We ran r2SCAN on Cu2ZnSiTe2S2 [C2] and found that its electrons' distance to the next band at their edge is 0.63 eV, its holes' least distance to the next band, among the states near their edge is 0.01 eV, its hole mass in the lightest direction is 0.78 mₑ, its hole mass in the heaviest direction is 1.48 mₑ, its distance from the holes' edge to the other spin's is 0.00 eV and its holes' distance to the next band at their edge is 0.02 eV.
We ran r2SCAN+U on CuMg3V16O36 [P1] and found that its bulk modulus is 74 GPa.
We ran G0W0 with spin-orbit coupling on LaAgTiO4 [P4/nmm] and found that its calculated band gap is 3.2 eV.
We ran r2SCAN on ordered CdSn0.5Si0.5N2 [Pmn21] and found that its shear modulus is 65 GPa and its Young's modulus is 172 GPa.